Within HSE06, zircon-type YVO4 (under biaxial strain of +2% in the (100) plane, other dimensions fixed) is found to have an average nearest-neighbor distance of 1.809 Å, a minimum first-shell distance around V of 1.706 Å and a first-shell V bond distance (max.) of 1.711 Å.